Computed values

a-InGaZnO4 (cooling rate 3 K/ps), Ga atom (bonded to 4 O; 3.87 Å from the defect) (the higher in coupling of 2 such) at interstitial H (charge -1; as H on metal; nearest metals Zn at 1.8 Å, In at 1.9 Å, Zn at 2.5 Å, In at 3.4 Å and Zn at 3.5 Å) by r2SCAN (remark: such values missed their lab check; a learned potential made the glass; usually not the lowest form at this charge; includes a lasting rearrangement of the glass; the sign means little, as η is near 1) -> C_Q(⁷¹Ga) -16.6 MHz, electric-field-gradient (EFG) asymmetry η 0.91
amorphous In-Ga oxide (In:Ga = 3:1), Ga atom (bonded to 4 O; 3.76 Å from the defect) (the higher in coupling of 2 such) at interstitial H (charge -1; as H on metal; nearest metals In at 1.9 Å, In at 2.0 Å, In at 3.2 Å, In at 3.4 Å and In at 3.5 Å) by HSE06 on r2SCAN geometries (remark: such values missed their lab check; a learned potential made the glass; usually not the lowest form at this charge) -> C_Q(⁷¹Ga) 16.0 MHz
amorphous GaZnO_x (Ga/Zn = 1/1), Ga atom (bonded to 4 O; 3.15 Å from the defect) at an O vacancy (charge +2; the missing O was bonded to 1 Ga and 3 Zn; nearest metals Zn at 2.0 Å, Zn at 2.3 Å, Zn at 2.5 Å, Ga at 3.2 Å and Ga at 3.2 Å) by HSE06 on r2SCAN geometries (remark: such values missed their lab check; a learned potential made the glass; includes a lasting rearrangement of the glass; the sign means little, as η is near 1) -> C_Q(⁷¹Ga) 17.9 MHz
amorphous In-Ga-Zn oxide (In:Ga:Zn = 1:1:4), Ga atom (bonded to 4 O; 2.56 Å from the defect) at an O vacancy holding one H (charge +1; as H on metal; the missing O was bonded to 1 In, 1 Ga and 1 Zn; nearest metals In at 1.8 Å, Zn at 2.5 Å, Ga at 2.6 Å, In at 3.2 Å and Zn at 3.4 Å) by LAK on r2SCAN geometries (remark: such values missed their lab check; a learned potential made the glass) -> C_Q(⁷¹Ga) -22.3 MHz
amorphous InGaO_x (In/Ga = 1/2), Ga atom (neighbours O at 1.87, 1.89 and 1.90 Å; H at 1.55 Å; nearest metal In at 3.02 Å; 1.55 Å from the defect) at interstitial H (charge -1; as H on metal; nearest metals Ga at 1.5 Å, In at 3.0 Å, In at 3.0 Å, Ga at 3.1 Å and Ga at 3.2 Å) by r2SCAN (remark: such values missed their lab check; a learned potential made the glass; usually not the lowest form at this charge; the sign means little, as η is near 1) -> C_Q(⁷¹Ga) 25.1 MHz, electric-field-gradient (EFG) asymmetry η 0.93
amorphous Ga2O3, Ga atom (bonded to 5 O; 3.73 Å from the defect) at interstitial H (charge +1; as a hydroxyl; nearest metals Ga at 2.3 Å, Ga at 2.6 Å, Ga at 2.7 Å, Ga at 2.8 Å and Ga at 2.9 Å) by HSE06 on r2SCAN geometries (remark: such values missed their lab check; a learned potential made the glass; includes a lasting rearrangement of the glass) -> C_Q(⁷¹Ga) 18.5 MHz
amorphous In-Ga-Zn oxide (In:Ga:Zn = 1:3:2), Ga atom (bonded to 4 O; 2.30 Å from the defect) at an O vacancy holding one H (charge -1; as H on metal; the missing O was bonded to 2 Ga and 1 Zn; nearest metals Zn at 1.2 Å, Ga at 1.8 Å, Ga at 2.2 Å, Zn at 3.1 Å and Zn at 3.6 Å) by HSE06 on r2SCAN geometries (remark: such values missed their lab check; a learned potential made the glass; metals trap two of the electrons, and in HSE06 such forms are almost never as stable as charge +1; includes a lasting rearrangement of the glass) -> C_Q(⁷¹Ga) 14.5 MHz
amorphous In-Ga oxide (In:Ga = 1:5), Ga atom (bonded to 5 O at 1.90 to 2.03 Å), defect-free, quenched sample 1 by HSE06 on r2SCAN geometries (remark: such values missed their lab check; a learned potential made the glass) -> C_Q(⁷¹Ga) -21.8 MHz
amorphous phase of In-Ga-Zn-O with 3:1:2 cation stoichiometry, Ga atom (bonded to 5 O; 2.85 Å from the defect) at interstitial H (charge -1; as a hydroxyl; nearest metals Zn at 2.5 Å, Ga at 2.9 Å, In at 2.9 Å, Ga at 2.9 Å and In at 3.0 Å) by HSE06 on r2SCAN geometries (remark: such values missed their lab check; a learned potential made the glass; it may ionize in a larger cell; metals trap two of the electrons, and in HSE06 such forms are almost never as stable as charge +1) -> C_Q(⁷¹Ga) -27.6 MHz
amorphous phase of In-Ga-Zn-O with 2:3:1 cation stoichiometry, Ga atom (bonded to 5 O at 1.84 to 2.10 Å), defect-free, quenched sample 2 by r2SCAN with semicore states (remark: such values missed their lab check; a learned potential made the glass) -> C_Q(⁷¹Ga) -24.4 MHz
amorphous phase of In-Ga-Zn-O with 4:2:3 cation stoichiometry, Ga atom (neighbours O at 1.82, 1.89, 1.94 and 2.19 Å; H at 1.68 Å; nearest metal Zn at 3.03 Å; 1.68 Å from the defect) at an O vacancy holding one H (charge -1; as H on metal; the missing O was bonded to 2 In and 1 Ga; nearest metals Ga at 1.7 Å, In at 2.1 Å, Zn at 2.7 Å, In at 3.4 Å and Zn at 3.5 Å) by HSE06 on r2SCAN geometries (remark: such values missed their lab check; a learned potential made the glass; it may ionize in a larger cell; metals trap two of the electrons, and in HSE06 such forms are almost never as stable as charge +1; includes a lasting rearrangement of the glass) -> C_Q(⁷¹Ga) -16.7 MHz, electric-field-gradient (EFG) asymmetry η 0.60
amorphous phase of In-Ga-Zn-O with 1:2:1 cation stoichiometry, Ga atom (bonded to 5 O; 2.97 Å from the defect) at interstitial H (charge +1; as a hydroxyl; nearest metals Ga at 2.5 Å, In at 2.7 Å, Zn at 2.7 Å, In at 2.9 Å and Ga at 2.9 Å) by r2SCAN (remark: such values missed their lab check; a learned potential made the glass) -> C_Q(⁷¹Ga) -29.6 MHz, electric-field-gradient (EFG) asymmetry η 0.48